{"formula": "Li3Lu2ScTe6 (lithium lutetium scandium telluride)", "sg": "P-31m", "xc": "LDA (VWN)", "remark": "doubtful: it includes the strain energy of another functional's geometry", "energy of mixing from LiLuTe2 and LiScTe2 in the P-3m1 structure [meV/atom]": 2.557}